crystal  system  functional  remark  result
clean (0001) facet of Ru  reaction Cu(hfac)2 → C10HCuF12O4* + H* (by C-H scission; Cu(hfac)2 = bis(hexafluoroacetylacetonato)copper) at a full inhibitor layer of (dimethylamino)trimethylsilane (bound by SiMe3(NMe2) → SiC5H14N* + ½ H2; 1.9 per nm²), 1.57 nm² periodic slab, gas held at 10 Pa  transition-state theory on optB88-vdW//r2SCAN+rVV10  not checked against measurements; an unconfirmed saddle; assumes that the H is carried off; the adsorbed precursor is ionized, so this holds only at about one per cell; the inhibitors move aside, over an unknown barrier; with estimated vibrations  log₁₀ of the net reaction rate per surface site (s⁻¹) at 150 °C, side reactions ignored 1.4; log₁₀ of the net reaction rate per surface site (s⁻¹) at 250 °C, side reactions ignored 2.7; log₁₀ of the net reaction rate per surface site (s⁻¹) at 350 °C, side reactions ignored 1.8
clean (111) facet of Cu  reaction [C4H10O3Si]* + Ru(tmm)(CO)3 → [C4H10O3Si]Ru(tmm)(CO)2* + CO (Ru(tmm)(CO)3 = tricarbonyl(trimethylenemethane)ruthenium) at a full inhibitor layer of butyltrihydroxysilane (bound by Si(nBu)(OH)3 → SiC4H11O3* + ½ H2; 5.4 per nm²), less one molecule per cell,, 1.48 nm² periodic slab, gas held at 10 Pa  transition-state theory on optB88-vdW//r2SCAN+rVV10  not checked against measurements; a lower path may exist; from a constrained structure, not a true saddle; the final products' energy is unknown; the reference layer relaxed to a lower form; with estimated vibrations  log₁₀ of the net reaction rate per surface site (s⁻¹) at 150 °C, side reactions ignored -40.4; log₁₀ of the net reaction rate per surface site (s⁻¹) at 250 °C, side reactions ignored -32.9; log₁₀ of the net reaction rate per surface site (s⁻¹) at 350 °C, side reactions ignored -27.7
a-HfO2 slab with 6.7 OH per nm² following Mo(CO)6 → Mo(CO)5(ads) + CO(g)  reaction Mo(CO)5* + H2 → Mo(CO)4(H2)* + CO, 1.19 nm² periodic slab, gas held at 10 Pa  transition-state theory on ωB97M-V//r2SCAN+rVV10  not checked against measurements; one patch of a glass that a learned potential made; the ligand could probably leave far faster unaided  log₁₀ of the net reaction rate per surface site (s⁻¹) at 150 °C, side reactions ignored -4.0; log₁₀ of the net reaction rate per surface site (s⁻¹) at 250 °C, side reactions ignored -2.0; log₁₀ of the net reaction rate per surface site (s⁻¹) at 350 °C, side reactions ignored -0.6; log₁₀ of the net reaction rate per surface site (s⁻¹) at 450 °C, side reactions ignored 0.4
clean (110) facet of W  reaction C6H5* + H2O → C6H6 + OH* at a full inhibitor layer of C6H6 (bound by C6H6 → C6H5* + ½ H2; 2.7 per nm²), 1.48 nm² periodic slab, gas held at 10 Pa  transition-state theory on r2SCAN+rVV10  this method missed its lab check on layers' densities and losses; includes a rearrangement of the surface; the loss may only thin the layer  log₁₀ of the net reaction rate per surface site (s⁻¹) at 150 °C, side reactions ignored -2.8; log₁₀ of the net reaction rate per surface site (s⁻¹) at 250 °C, side reactions ignored -1.3; log₁₀ of the net reaction rate per surface site (s⁻¹) at 350 °C, side reactions ignored -0.2; log₁₀ of the net reaction rate per surface site (s⁻¹) at 450 °C, side reactions ignored 0.5
bare Mo(110)  reaction [C4H9S]* + Al(iBu)3 → iBu* + [C4H9S]Al(iBu)2 (Al(iBu)3 = triisobutylaluminium) at a full inhibitor layer of butanethiol (bound by BuSH → C4H9S* + ½ H2; 5.9 per nm²), less one molecule per cell,, 1.54 nm² cell, gas at 10 Pa  transition-state theory on rev-vdW-DF2//r2SCAN+rVV10  not checked against measurements; a structure isn't fully relaxed; from a constrained structure, not a true saddle; the final products' energy is unknown; with estimated vibrations  log₁₀ of the net reaction rate per surface site (s⁻¹) at 150 °C, side reactions ignored -48.8; log₁₀ of the net reaction rate per surface site (s⁻¹) at 250 °C, side reactions ignored -40.2; log₁₀ of the net reaction rate per surface site (s⁻¹) at 350 °C, side reactions ignored -34.3
TiN(111), with a full layer of O in the places of the next N, and H on one O in three  reaction O-H* + Mo(C6H6)2 → O-Mo(C6H6)(C6H6·H)*, 0.93 nm² cell, gas at 10 Pa  transition-state theory on r2SCAN+rVV10  this method missed its lab check on sticking probabilities; a lower path may exist; a structure isn't fully relaxed; the path was followed in a higher electronic state; the product can fall back, so it assumes a further step that takes 1 s; with estimated vibrations  log₁₀ of the net reaction rate per surface site (s⁻¹) at 150 °C, side reactions ignored -14.9; log₁₀ of the net reaction rate per surface site (s⁻¹) at 250 °C, side reactions ignored -14.4; log₁₀ of the net reaction rate per surface site (s⁻¹) at 350 °C, side reactions ignored -14.0; log₁₀ of the net reaction rate per surface site (s⁻¹) at 450 °C, side reactions ignored -13.7
a-SiO2 with a surface OH coverage of 4.1 per nm²  reaction O-H* + HfCl4 → O-HfCl3* + HCl at a full inhibitor layer of octylphosphonic acid (bound by OctPO3H2 + OH* → PC8H18O3* + H2O; 4.1 per nm²), less one molecule per cell,, 1.45 nm² periodic slab, gas held at 10 Pa  transition-state theory on optB88-vdW//r2SCAN+rVV10  not checked against measurements; from a constrained structure, not a true saddle; one patch of a glass that a learned potential made; the reference layer relaxed to a lower form; the slab has a lower form; the top may be a constrained point on the way into the layer; with estimated vibrations  log₁₀ of the net reaction rate per surface site (s⁻¹) at 150 °C, side reactions ignored 1.6; log₁₀ of the net reaction rate per surface site (s⁻¹) at 250 °C, side reactions ignored 1.1; log₁₀ of the net reaction rate per surface site (s⁻¹) at 350 °C, side reactions ignored 0.9
a-Al2O3 with a surface OH coverage of 7.2 per nm²  reaction [C2H5O]* + MoF6 → F* + [C2H5O]MoF5 at a full inhibitor layer of ethanol (bound by EtOH + OH* → C2H5O* + H2O; 5.4 per nm²), 1.11 nm² periodic slab, gas held at 10 Pa  transition-state theory on HSE06-D3(BJ)//r2SCAN+rVV10  not checked against measurements; a higher saddle may lie on the way; from a constrained structure, not a true saddle; one patch of a glass that a learned potential made; the slab has a lower form; with estimated vibrations  log₁₀ of the net reaction rate per surface site (s⁻¹) at 250 °C, side reactions ignored -0.6; log₁₀ of the net reaction rate per surface site (s⁻¹) at 400 °C, side reactions ignored -0.8; log₁₀ of the net reaction rate per surface site (s⁻¹) at 550 °C, side reactions ignored -0.9
non-crystalline Si3N4 with 4.3 surface NH2 and 4.3 surface NH per square nanometer  reaction N-H* + Hf(NMe2)4 → N-Hf(NMe2)3* + HNMe2 (Hf(NMe2)4 = tetrakis(dimethylamido)hafnium) at a full inhibitor layer of phenol (bound by phenol → C6H5O* + H*; 1.7 per nm²), 1.16 nm² periodic slab, gas held at 10 Pa  transition-state theory on HSE06-D3(BJ)//r2SCAN+rVV10  not checked against measurements; its edge-sharing tetrahedra may be unusually reactive; one patch of a glass that a learned potential made; the slab has a lower form; with estimated vibrations  log₁₀ of the net reaction rate per surface site (s⁻¹) at 150 °C, side reactions ignored -0.7; log₁₀ of the net reaction rate per surface site (s⁻¹) at 250 °C, side reactions ignored -1.4; log₁₀ of the net reaction rate per surface site (s⁻¹) at 350 °C, side reactions ignored -2.0
amorphous Si2N2O with 1.7 NH2, 3.4 OH and 3.4 NH per nm²  reaction O-H* + Mo(PhEt)2 → O-Mo(PhEt)(PhEt·H)* (Mo(PhEt)2 = bis(ethylbenzene)molybdenum), 1.18 nm² cell, gas at 10 Pa  transition-state theory on rev-vdW-DF2//r2SCAN+rVV10  this method missed its lab check on sticking probabilities; a higher saddle may lie on the way; a lower path may exist; an unconfirmed saddle; from a constrained structure, not a true saddle; its edge-sharing tetrahedra may be unusually reactive; one patch of a glass that a learned potential made; the product can fall back, so it assumes a further step that takes 1 s; the slab has a lower form  log₁₀ of the net reaction rate per surface site (s⁻¹) at 150 °C, side reactions ignored -15.4; log₁₀ of the net reaction rate per surface site (s⁻¹) at 250 °C, side reactions ignored -15.4; log₁₀ of the net reaction rate per surface site (s⁻¹) at 350 °C, side reactions ignored -15.3; log₁₀ of the net reaction rate per surface site (s⁻¹) at 450 °C, side reactions ignored -15.2
clean (0001) facet of Co  reaction [C4H9S]* + MoCl5 → Cl* + [C4H9S]MoCl4 at a full inhibitor layer of butanethiol (bound by BuSH → C4H9S* + ½ H2; 6.1 per nm²), 1.47 nm² periodic slab, gas held at 10 Pa  transition-state theory on optB88-vdW//r2SCAN+rVV10  not checked against measurements; a higher saddle may lie on the way; an inhibitor lifts off the surface, over an unknown barrier; from a constrained structure, not a true saddle; includes a rearrangement of the surface; the adsorbed precursor is ionized, so this holds only at about one per cell; the separated products may be too high; the top may be a constrained point on the way into the layer; with estimated vibrations  log₁₀ of the net reaction rate per surface site (s⁻¹) at 250 °C, side reactions ignored -18.4; log₁₀ of the net reaction rate per surface site (s⁻¹) at 400 °C, side reactions ignored -14.5; log₁₀ of the net reaction rate per surface site (s⁻¹) at 550 °C, side reactions ignored -12.0
clean (111) facet of Rh  reaction MoCl5 → MoCl4* + Cl* at a full inhibitor layer of butanethiol (bound by BuSH → C4H9S* + ½ H2; 7.0 per nm²), 0.99 nm² periodic slab, gas held at 10 Pa  transition-state theory on r2SCAN+rVV10  not checked against measurements; a structure isn't fully relaxed; a surface atom is drawn up, over an unknown barrier; from a constrained structure, not a true saddle; r2SCAN+rVV10's magnetism here may be an artefact; the adsorbed precursor is ionized, so this holds only at about one per cell; the final products' energy is unknown; with estimated vibrations  log₁₀ of the net reaction rate per surface site (s⁻¹) at 250 °C, side reactions ignored -35.4; log₁₀ of the net reaction rate per surface site (s⁻¹) at 400 °C, side reactions ignored -27.8; log₁₀ of the net reaction rate per surface site (s⁻¹) at 550 °C, side reactions ignored -23.0
bare cubic TaN(100), distorted  reaction Hf(OiPr)4 → C12H27HfO4* + H* (by C-H scission, with the H going to the surface's N; Hf(OiPr)4 = tetraisopropoxohafnium), 1.54 nm² periodic slab, gas held at 10 Pa  transition-state theory on r2SCAN+rVV10  this method missed its lab check on sticking probabilities; a structure isn't fully relaxed; the ideal slab's distortion is peculiar to this cell; the product can fall back, so it assumes a further step that takes 1 s; with estimated vibrations  log₁₀ of the net reaction rate per surface site (s⁻¹) at 150 °C, side reactions ignored -10.5; log₁₀ of the net reaction rate per surface site (s⁻¹) at 250 °C, side reactions ignored -8.6; log₁₀ of the net reaction rate per surface site (s⁻¹) at 350 °C, side reactions ignored -7.4; log₁₀ of the net reaction rate per surface site (s⁻¹) at 450 °C, side reactions ignored -6.5
amorphous MoO3 with 4.1 OH per nm² (a model of molybdenum's native oxide) on which MoF6 has reacted with a surface O-H* to give O-MoF5* and HF  reaction MoF5* + H2 → MoHF4* + HF, 1.46 nm² periodic slab, gas held at 10 Pa  transition-state theory on ωB97M-V//r2SCAN+rVV10  not checked against measurements; from a constrained structure, not a true saddle; one patch of a glass that a learned potential made; the precursor's own reaction is doubtful; with estimated vibrations  log₁₀ of the net reaction rate per surface site (s⁻¹) at 150 °C, side reactions ignored -14.6; log₁₀ of the net reaction rate per surface site (s⁻¹) at 250 °C, side reactions ignored -11.1; log₁₀ of the net reaction rate per surface site (s⁻¹) at 350 °C, side reactions ignored -8.6; log₁₀ of the net reaction rate per surface site (s⁻¹) at 450 °C, side reactions ignored -6.9